{"compound": "Ta2Al", "space_group": "I4/mcm", "system": "(101) surface, 9.9 Å film", "method": "PBEsol", "N(E) within ~0.2 eV of EF [states/eV per atom]": 0.835}
{"compound": "tetragonal Ta-Rh-Co-Zn compound TaRhCoZn(100) surface", "space_group": "I-4m2", "system": "6.0 Å slab", "method": "PBEsol", "work function Φ [eV]": 4.61}